Task: estimate the GFN1-xTB (tight binding) result for InAl$_{5}$NAs$_{5}$ (space group Pmm2, no. 25).
Answer: lowest zone-centre optic mode frequency (negative when imaginary) -41.60 cm⁻¹

Task: estimate the rev-vdW-DF2 result for ZrNb$_{3}$Se$_{8}$ (space group R$\bar{3}$m, no. 166).
Answer: formation energy per atom -0.94 eV per atom

Q: What does MACE-MPA-0 (machine-learned potential) give for Ba$_{2}$FePbO$_{6}$ (space group P4/mmm, no. 123)?
A: The G$_{Hill}$ is 58.08 GPa, the aggregate Young's modulus Y (VRH) is 147.1 GPa, the second-order elastic constant C$_{11}$ is 185.4 GPa, the second-order elastic constant C$_{12}$ is 68.90 GPa, the second-order elastic constant C$_{13}$ is 57.43 GPa and the second-order elastic constant C$_{33}$ is 206.6 GPa.

Task: estimate the DFT-HSE06 result for NpS$_{2}$ (space group P4/nmm, no. 129).
Answer: volume per atom 20.7 A^3/atom

Q: What does AM05+SOC give for Co3CuAl4 (space group P3m1)?
A: The net magnetic moment μ is 0.43 μB/atom.

Q: What does PET-OMat-S (machine-learned potential) give for SrCrO$_{2}$ (space group P4/mmm, no. 123) (lattice parameters set to SrCuO$_{2}$ values)?
A: The bulk modulus is 127 GPa.

Q: What does DSH give for C23H12F3NO6Se4 (space group P-1) (on the lattice of C23H12F3NO6S4)?
A: The calculated VBM–CBM gap is 2.74 eV.

Task: estimate the DFT-PBEsol result for TiMn$_{2}$Fe$_{5}$ (space group I4/mmm, no. 139) (at 5 GPa) (remark: doubtful).
Answer: volume per atom 10.7 A^3/atom

Q: What does HSE06+D3(BJ) give for C10H6Tl2F4N4 (space group C2/m) (at 3 GPa)?
A: The calculated lowest direct band-gap energy E$_{dir}$ is 2.992 eV.

Q: What does r2SCANh give for CIN (space group Pmmn, no. 59)?
A: The calculated lowest direct band-gap energy E$_{dir}$ is 5.287 eV.

Task: estimate the DFT-r2SCAN result for SnMg$_{3}$O$_{4}$ (space group R$\bar{3}$m, no. 166).
Answer: volume per atom 10.8 A^3/atom

Q: What does MS-PBEl give for HgGaTe2 (space group I4/mcm)?
A: The volume per atom is 28.9 A^3/atom.

Task: estimate the DFT-PBEsol result for RbTlSc$_{2}$Te$_{4}$ (space group P$\bar{6}$m2, no. 187).
Answer: formation energy per atom -1.06 eV per atom

Q: What does SCAN0 give for CsBrF6 (space group R-3m) (on the lattice of CsClF6)?
A: The calculated VBM–CBM gap is 6.13 eV.

Q: What does DFT-r2SCAN give for Ta4Co (space group I4/m)?
A: The volume per atom is 16.8 A^3/atom.

Q: What does DFT-PBEsol give for La2NiSb (space group Pnma) (+2% uniaxial strain along [001], other dimensions held)?
A: The DOS within ~0.4 eV of E$_{F}$ is 0.846 states/eV per atom, the total energy per atom referenced to zero strain is 2.439 meV atom⁻¹ and the applied uniaxial stress (σ > 0 for tension) is 1.419 GPa.